mTASK predicts that Ca<sub>8</sub>Al<sub>11</sub>NiO<sub>26</sub> (space group P-4) has a largest single-site spin moment (m<sub>max</sub>) of 2.108 μB. HSE06 hybrid DFT gives a (100)-oriented ordered Cd<sub>0.2</sub>Zn<sub>0.8</sub>O surface (space group I-4) (11.0 Å film) an ionisation energy of 6.77 eV. r²SCAN+D3(BJ) predicts that Se<sub>18</sub>S<sub>8</sub>I (space group C2) (middle pair) has an energy change ΔE on forming the pair from isolated defects of -0.316 eV. r²SCAN+D3(BJ) gives a neutral chlorine-site vacancy (V<sub>Cl</sub>) in bromine(I) chloride (space group Cmcm) (32-atom cell) a calculated maximum gap around the Fermi energy of 1.878 eV and a calculated energy separation between the highest filled and lowest empty states of 0.000 eV.